Calculated properties

formula  space group  theory  weighted surface energy ⟨γ⟩ from the Wulff construction (slabs optimised with an ML potential, not with DFT) [J/m²]  relative area of the predominant {hkl} family on the equilibrium crystal shape (ECS), from MLIP-optimized slabs without DFT reoptimization [%]  Wulff shape flatness (MLIP-relaxed slabs, no DFT relaxation)  Wulff shape elongation (MLIP-relaxed slabs, no DFT relaxation)  sphericity Ψ of the Wulff construction from slabs optimized with a machine-learned interatomic potential and not with DFT
BaBe2(BO3)2  C2/m  a learned potential, on slabs that it relaxed and DFT didn't  0.80  48  1.26  1.14  0.87